{"compound": "SiMe4 adsorbed on 4H-SiC(0001), with one OH on each top Si atom", "system": "non-dissociative adsorption, θ = 1.02 nm⁻²", "method": "r2SCAN+rVV10", "remark": "not checked against measurements; an idealized termination", "Ead (negative values indicate attraction to the surface) [eV]": -0.35}